Simulation summary

thermal atomic layer deposition of Ru on Ru(10-15) from Ru(dmbd)(CO)3 and NH3, with the metal precursor dosed first, doses: 10 Pa for 2 s then 100 Pa for 10 s, with 5 s purges, dmbd: 2,3-dimethylbutadiene by a mean-field microkinetic model on RPBE//rev-vdW-DF2 (worse than guessing on published processes) (remark: this model missed its lab check; every site acts as a step edge in the model; the model has no sink for the precursor's carbon, so any that stays limits growth; self-limited growth; growth that counts as self-limited may still rise with the dose) → net GPC (Ru, 400 °C) 0.86 atoms/nm²